ScCu9Sn2 (R-3m, rhombohedral) was studied in r²SCAN, where its width of hyperbolic range equals 0.00 eV and its mean interband ε2 from 800 to 2500 nm equals 65.
Within r²SCAN, MgRuZn2 (P4/mmm, tetragonal) is found to have a permittivity at 633 nm (ε1) of 1.4 and a permittivity at 633 nm (ε2) of 11.
Within r²SCAN, Ba2Pt6SiB (R-3m, rhombohedral) is found to have an electrons per atom (filled shells, B 2p) of 2.8 and a band centre from the Fermi level (filled shells, B 2p) of -4.25 eV.
LaNi2GeP (I4mm, tetragonal) was studied in r²SCAN, where its absorption of a small sphere in water (400 to 700 nm) equals 19 μm²/μm³ and its absorption of a small sphere in water (700 to 1350 nm) equals 7.5 μm²/μm³.
MgHf2P3 (P-3m1, trigonal) was studied in r²SCAN, where its shear modulus equals 71.8 GPa, its Young's modulus equals 177 GPa, its Poisson ratio equals 0.24, its density equals 7.15 g/cm³, its hydrostatic bulk modulus equals 112 GPa and its universal anisotropy index equals 0.24.
Within r²SCAN, La2Mg2Al15 (R-3m, rhombohedral) is found to have an electrons per atom (filled shells, La 5d) of 2.3, a band centre from the Fermi level (filled shells, La 5d) of -2.44 eV, an electrons per atom (filled shells, La 4f) of 0.2, a band centre from the Fermi level (filled shells, La 4f) of -1.15 eV, an electrons per atom (filled shells, Al 3p) of 2.2 and a band centre from the Fermi level (filled shells, Al 3p) of -3.85 eV.
Within r²SCAN, NiPt3Sn (Pnma, orthorhombic) is found to have a resistivity times mean free path along worst axis of 26.0 ×10⁻¹⁶ Ω m² and a spin polarisation of current of 55 %.
Mg3RuPd2In3 (P-62m, hexagonal) was studied in r²SCAN, where its mean Bader charge (Mg) equals 1.57 e, its mean Bader charge (Ru) equals -1.30 e, its mean Bader charge (Pd) equals -1.53 e and its mean Bader charge (In) equals -0.11 e.
Within r²SCAN, Y6Ir5 (Immm) is found to have a mean Bader basin volume (Y) of 15.0 Å³ and a mean Bader basin volume (Ir) of 29.4 Å³.
Cs2Ti(IO3)6 (R-3, rhombohedral) was studied in r²SCAN, where its nearest neighbours (I–O) equals 1.80 Å, its nearest neighbours (Ti–O) equals 1.95 Å and its nearest neighbours (Cs–O) equals 3.11 Å.
NbCo4Ir (F-43m, cubic) was studied in HSE06, where its theoretical band gap equals 0.00 eV.
InVI4 (C2/m) was studied in HSE06, where its theoretical band gap equals 0.00 eV.
Within r²SCAN, Y6P2SeS3 (C2/m, monoclinic) is found to have an interband ε2 (0.5 eV) of 84, an interband ε2 (0.75 eV) of 19, an interband ε2 (1 eV) of 7.2, an interband ε2 (1.25 eV) of 3.4, an interband ε2 (1.5 eV) of 2.0 and an interband ε2 (2 eV) of 1.1.
Zr6In5Sn (Immm, orthorhombic) was studied in r²SCAN, where its plasma frequency equals 4.29 eV, its rms Fermi velocity equals 5.49 ×10⁵ m/s, its resistivity times mean free path equals 15.5 ×10⁻¹⁶ Ω m², its lowest plasma frequency equals 3.40 eV, its highest plasma frequency equals 4.68 eV and its resistivity times mean free path along best axis equals 13.1 ×10⁻¹⁶ Ω m².
Within r²SCAN+rVV10, La2SiAt2 (P-3m1, trigonal) is found to have a distance to the next valence band of 0.00 eV.
Within r²SCAN, La4MgAl2 (R-3m, rhombohedral) is found to have a width of hyperbolic range of 0.00 eV and a mean interband ε2 from 800 to 2500 nm of 36.
Rb3Ag2CeCl9 (P-3m1) was studied in r²SCAN+rVV10, where its nearest neighbours (Ag–Cl) equals 2.59 Å, its nearest neighbours (Ce–Cl) equals 2.63 Å and its nearest neighbours (Rb–Cl) equals 3.32 Å.
Y12Co6Sb (Im-3, cubic) was studied in r²SCAN, where its theoretical band gap with spin-orbit coupling equals 0.00 eV.
Zn(C2NF3)2(AsF6)2 (P21/c) was studied in r²SCAN+rVV10, where its elastic constant (C11) equals 37.3 GPa, its elastic constant (C12) equals 11.2 GPa, its elastic constant (C13) equals 12.7 GPa, its elastic constant (C22) equals 16.7 GPa, its elastic constant (C23) equals 16.6 GPa and its elastic constant (C33) equals 26.9 GPa.
K5LiAs2 (P63/mmc, hexagonal) was studied in r²SCAN+rVV10, where its energy above hull equals 10 meV/atom, its cohesive energy equals 2.06 eV/atom and its density equals 2.14 g/cm³.
CaTi2Bi2O (P4/mmm, tetragonal) was studied in r²SCAN, where its net moment equals 0.00 μB per atom.
Mn3Ru4Al (Pmmm) was studied in r²SCAN, where its mean Bader charge (Mn) equals 0.71 e, its mean Bader charge (Ru) equals -1.02 e and its mean Bader charge (Al) equals 1.96 e.
CaPd6Ga12 (R-3m, rhombohedral) was studied in r²SCAN, where its states at the Fermi level equals 0.20 per eV per atom.
Within r²SCAN+rVV10, La8Sb4Te3 (C2/m, monoclinic) is found to have a resistivity times mean free path along worst axis of 37.5 ×10⁻¹⁶ Ω m².